Simulation summary

## LuGaO₃ (space group R3c), (112̄0) face, 5.4 Å thick film
DFT (PBE) results
surface formation energy: 0.99 J/m²

## Ni2GeSi (space group Pmc21)
DFT (PBEsol) results
density of states within about 0.4 eV of the Fermi energy: 0.289 states/eV per atom

## NiAg (space group Pm3̄m), (110) face, 8.5 Å thick film
DFT (PBE) results
remark: doubtful
spin polarization around the Fermi energy: -75.14 %

## InGaAlAs₃ (space group Imm2)
PET-OMAD-S (machine-learned potential) results
V/N: 24.5 Å^3/atom

## FeB-type manganese monoboride
r2SCAN meta-GGA results
total magnetic moment per atom: 1.02 μ_B/atom
measured: saturation moment per atom 0.96 μB (0 K)

## Li₃Pb (space group Fm3̄m), substitutional bismuth impurity at the lead site, site fraction 1/8
LDA (VWN) results
density of states within about 0.4 eV of the Fermi energy: 0.318 states/eV per atom

## zinc-blende AlAs (space group F-43m)
HSE06@PBE results
calculated E_g: 2.10 eV
measured: band gap 2.13 eV (zincblende, 300 K, indirect)

## iron palladium (space group P6₃/mmc), (101̄0) face, 4.6 Å thick film
DFT (PBE) results
remark: doubtful: it includes the strain energy of another functional's geometry
surface formation energy: 1.46 J/m²

## TaNbAsP (space group Imm2)
PET-MAD-S 1.6 (machine-learned potential) results
V/N: 16.7 Å^3/atom

## indium pyrosilicate (space group C2/m), substitutional bismuth impurity at the silicon site, site fraction 1/6
HSE06@PBE results
calculated largest gap near E_F: 1.455 eV
calculated ε(lowest unoccupied) − ε(highest occupied): 1.354 eV
net magnetic moment of the simulation cell (spin only): 1 Bohr magnetons
largest single-site spin moment (m_max): 0.170 Bohr magnetons

## NbWS₄ (space group P6̄m2), substitutional chlorine impurity at the sulfur site (next to 3 Nb), Cl doping level: 25%
DFT-LDA results
remark: doubtful: the average over energy may be far from the value at the Fermi level itself, and can even change the other way
density of states within about 0.4 eV of the Fermi energy: 0.026 states/eV per atom

## CsCl-type LiAg (space group Pm-3m)
r2SCAN meta-GGA results
cell length a: 3.141 Å
ρ: 6.152 g/cm^3
average nearest-neighbor distance ⟨d_NN⟩: 2.720 Å
separation of the closest pair of atoms: 2.720 Å
measured: a = 3.169 Å (CsCl type (B2), at 49.88 at.% Li, X-ray diffraction), density 5.99 g/cm³ (CsCl type)